DFT results

HSE06 on r2SCAN+rVV10 geometries predicts that Ge-doped tetragonal Hf0.75Zr0.25O2 (P42/nmc) with 6.25% of the cation sites substituted (stress-free, one quasi-random Hf23Zr7Ge2O64 cell) (remark: not checked against measurements) has a highest occupied level relative to that of the polar Pca2_1 phase, aligned at the anions of -0.07 eV and an anion-aligned conduction band edge, with the polar Pca21 phase's conduction band edge as zero of 0.32 eV.